Computed values

compound, case, theory, remark, log10 of the desorption rate constant of the gaseous product in s⁻¹ at 250 °C
methylated amorphous SiO2 with 2.8 × 10¹⁴ Si-CH3/cm² and 1.4 × 10¹⁴ OH/cm² (SiOCH model), "reaction [C4H11O3Si]* + Ru(tmm)(CO)3 → [C4H11O3Si]Ru(tmm)(CO)2* + CO (Ru(tmm)(CO)3 = tricarbonyl(trimethylenemethane)ruthenium) at a full inhibitor layer of butyltrihydroxysilane (bound by Si(nBu)(OH)3 → SiC4H11O3* + H*; 2.8 per nm²), less one molecule per cell,, lateral cell area 1.45 nm², under 10 Pa of gas", transition-state theory on optB88-vdW//r2SCAN+rVV10, not checked against measurements; one patch of a glass that a learned potential made; the slab may have a lower form; with estimated vibrations, 12.5